{"compound": "amorphous SiO₂ slab terminated with OH at an areal density of 4.1 nm⁻²", "system": "etch step (*O)3Si(OH) + H2O(g) + H2O(g) → (*O)2Si(OH)2 + *OH + H2O(g) (H2O breaking the Si-O back bond, with a second H2O as the proton's relay), reacting Si initially has O nearest neighbors at 1.60, 1.63, 1.64 and 1.64 Å and loses its bond to the one at 1.64 Å, 1.45 nm² cell", "method": "HSE06-D3(BJ)//r2SCAN+rVV10 with a ωB97M-V cluster correction", "remark": "not checked against measurements; one patch of a glass that a learned potential made; one site of one small amorphous model; the surface is metastable, as it has a lower form", "co-adsorption energy of the two reactant molecules (negative if bound) [eV]": -1.31, "ΔE (separated reactants → separated products) [eV]": -0.46, "ΔE (separated reactants → adsorbed products) [eV]": -0.82}